First-principles data

Q: What does RPBE//rev-vdW-DF2 give for the reaction Sc(N(CH3)2)3* → Sc(CH3NCH2)(N(CH3)2)2* + H* on Al/Sc-terminated Al3Sc(111) precovered with 6.9 CH3 per nm² (A = 2.03 nm²)?
A: The saddle-point energy with respect to the gaseous reactant is 1.80 eV.

Q: What does rev-vdW-DF2 give for an adlayer of iPr-dad on Ni/Si-terminated NiSi(010) (axes b < a < c) (1.73 nm² cell, iPr-dad: 1,4-diisopropyl-1,4-diazabutadiene) (remark: the surface itself rearranges; a forced packing, past saturation)?
A: The WF at 3.5 per nm² is 3.13 eV and the average Bader charge per adsorbate at a coverage of 3.5 nm⁻² is -1.26 e.

Q: What does PBEsol ΔSCF on HSE06 geometries give for an O atom (bonded to 2 Ge at 1.75 Å with an angle of 123°; 3.7 Å from the defect's centre; 1.8 Å into the amorphous GeO2 from the interface) at a Ge dangling bond (backed by three Ge) (charge 0; spin moment 1 μB; at the interface) in a stack of Ge(001)–GeO₂ interface model 2 (remark: atoms' shifts narrowly missed their lab check; one small model of the interface)?
A: The initial-state O 1s binding energy shift relative to the same atom in the defect-free structure is -0.11 eV and the ΔE_B^final(O 1s), screening term only, vs. the same atom without the defect is -0.04 eV.

Q: What does HSE06-D3(BJ)//r2SCAN+rVV10 give for the etch step (*Si)(*SiF)SiF2 + F(g) → (*Si)SiF3 + *SiF• (F• breaking the Si-Si chain bond; once the site has reacted with 1 F2) on F-covered Si(110) with one adatom bound to each topmost Si (in-plane cell area of 1.25 nm²) (remark: its k-points omit Γ, so the gap may be too wide)?
A: The calculated initial thin-slab band gap including surface states is 2.45 eV, the energy of the highest occupied state of the initial slab, referenced to vacuum is -7.44 eV, the energy of the lowest unoccupied state of the initial slab, referenced to vacuum is -4.99 eV, the calculated thin-slab band gap including surface states after the reaction step and removal of any gaseous product is 1.32 eV, the E_HOMO of the reacted slab (E_vac = 0, any gas product removed) is -6.38 eV and the E_LUMO − E_vac of the slab (after the step, any gaseous product desorbed) is -5.06 eV.

Task: estimate the ωB97X-D3(BJ) result for the reactant complex of the gas-phase ligand exchange TaH2(CH3)Cl2 + BH3 → TaH3Cl2 + BH2CH3 (singlet).
Answer: Ta–C separation for the bond that undergoes scission in the reaction 2.15 Å, Mayer bond order of the reaction's scissile Ta–C bond 1.15, B–H separation for the bond that undergoes scission in the reaction 1.26 Å, Mayer bond order of the reaction's scissile B–H bond 0.62, Ta-H internuclear distance for the bond formed in going from reactants to products 2.02 Å and Mayer bond order of the new Ta–H bond made by the reaction 0.32

Task: estimate the ωB97M-V/SMD//B3LYP-D4 result for the Si–N bond-breaking reaction of Si(NH₂)F₂-N(SiH₃)₂ (a cluster representing silicon nitride) with HF and H₃PO₄ in water (1 M pre-complexed etchant, +3 explicit H2O, associative route) (remark: this method missed its lab check; in ωB97M-V/SMD it lies below a neighboring minimum, so is no barrier from that side).
Answer: free energy at 25 °C of the third activated complex (2 hydrogen transfers) with the separated reactants taken as zero -47.7 kJ/mol

Task: estimate the r²SCAN result for an O atom (bonded to 3 In and 1 Ga; 3.44 Å from the defect) at an O vacancy (charge +2; the missing O was bonded to 3 In and 1 Ga; nearest metals In at 1.9 Å, In at 2.2 Å, Ga at 2.4 Å, In at 2.6 Å and In at 3.3 Å) in amorphous oxide of In and Ga in the atomic ratio 3:1 (remark: not checked against measurements; a learned potential made the glass; without the cell's charged background, about 0.2 eV higher per unit of positive charge; with the core hole its sign may differ).
Answer: O 1s XPS binding energy shift (initial-state approximation) referenced to the mean of all O sites in the defect-free film 0.77 eV and O 1s binding energy shift in the initial-state approximation, relative to the same atom without the defect -0.07 eV

Task: estimate the r2SCAN + T-matrix and Boltzmann transport result for Ca substituting for C in 4H-silicon carbide (4H, C(h) site, q = +2, Ca off-center, no phonon–carrier scattering, defect density 1e20 cm⁻³, orientational average) (remark: this method missed its lab check on dopants that give free carriers; the defect's scattering is probably a little low; may not be converged in the phonon mesh; rough, as its electronic state depends on the k-points).
Answer: κ_lat at 300 K with the defect modeled as a pure force-constant perturbation 156 W/m·K

Task: estimate the ωB97M-V/SMD//B3LYP-D4 result for wet-chemical Si-Ge bond oxidation in SiGe (SiH(OH)₂-GeH₃ cluster) by aqueous H₂O₂ containing HCl (3 more explicit waters, c(etchant) = 1 mol/L, etchant preassembled, oxidation in multiple steps) (remark: this method missed its lab check; ωB97M-V's barriers for Ge and SiGe are far above those from measured etch rates).
Answer: gas-phase electronic contribution to the activation free energy at 25 °C 11.4 kJ/mol, implicit-solvent correction to the activation free energy at 25 °C 21.9 kJ/mol, zero-point correction to the Gibbs free energy barrier at 25 °C -0.2 kJ/mol, thermal enthalpy contribution to ΔG‡ at 25 °C -1.1 kJ/mol and entropy correction (-TΔS) to the Gibbs activation energy at 25 °C 54.5 kJ/mol

Task: estimate the PBEsol on HSE06 geometries result for the S-H pair (S_O–Hᵢ) in baddeleyite-type hafnium oxide (net charge 0, electron spin 1/2, host O site with 3 bonds to Hf averaging 2.08 Å, symmetry close to C1) (remark: this charge is never the stable one).
Answer: spin population summed over all H atoms 0.34 electrons, spin population summed over all Hf atoms 0.17 electrons, spin population summed over all O atoms 0.21 electrons and spin population summed over all S atoms 0.29 electrons

Q: What does PBE0-D3(BJ)/SMD//B3LYP-D4 give for the scission of the Si-N bond of Si(NH₂)F₂-NHSiH₃ (a Si3N4 model cluster) by H₂PO₄⁻ in aqueous solution (3 added explicit waters, c(etchant) = 1 mol/L, associative path instead of the lowest path located) (remark: this method missed its lab check; the vibrations don't confirm a saddle; ωB97M-V's Si-N barriers are far below those from measured etch rates)?
A: The activation free energy at 25 °C (largest rise from the reactants or any earlier minimum) is 35.1 kJ/mol.

Task: estimate the HSE06 on r2SCAN geometries result for a Zn atom (bonded to 4 O at 1.97 to 2.00 Å) in amorphous Ga-Zn oxide (Ga:Zn = 1:2) (defect-free, quenched sample 6) (remark: such values missed their lab check; a learned potential made the glass).
Answer: C_Q(⁶⁷Zn) -14.1 MHz

Task: estimate the ωB97X-D3(BJ) result for the transition state of the gas-phase ligand exchange Mo((CH3)3CN)2(N(CH3)2)2 + SiH2Cl2 → MoH((CH3)3CN)2(N(CH3)2) + SiHCl2N(CH3)2 (singlet PES).
Answer: incipient Si–N bond distance 1.86 Å and MBO of the forming Si–N bond 0.75

Q: What does r2SCAN ΔSCF on r2SCAN+rVV10 geometries give for a Ti atom (bonded to 4 F, and to 3 O of the surface) of intact adsorbed TiF4 on pristine (0001) facet of α-phase Al₂O₃ (at a coverage of 0.73/nm²) (remark: its lab check passed, but had no case like this; partly dissociated, with a bond stretched by over 18%; its calibration, in a metal, may not carry over; less sure, as electrons probably drifted into a level that the hole pulls down; less sure for a transition metal in a compound)?
A: The BE(Ti 2p3/2) relative to E_vac of the surface prior to adsorption (single-line experimental calibration) is 464.46 eV.

Task: estimate the rev-vdW-DF2 result for iridium incorporated at one lattice site of the silicon plane that terminates the (112) surface of tetragonal MoSi₂ (optimized geometry has Ir off its nominal site) (remark: this method missed its lab check on pure metals; a whole plane shifted sideways, so it may depend on the slab's size).
Answer: Ir_Si defect formation energy with chemical potentials from solid Ir and solid Si 1.22 eV and solute segregation energy (zero at the corresponding site 4.4 Å deep, negative where this site is more stable) -1.41 eV

Q: What does HSE give for an N atom (bonded to 3 Si at 1.71 to 1.89 Å; 2.4 Å from the defect's centre; 1.1 Å into the amorphous SiO2 from the interface at the Si face (0001) of 4H-SiC) at interstitial H (charge -1; 2.1 Å into the amorphous SiO2 from the interface at the Si face (0001) of 4H-SiC) in a stack of 4H-SiC with a nitrided SiO₂ dielectric on its polar faces (remark: one small model of the interface)?
A: The net charge on N from ground-state IAO population analysis is -1.14 e.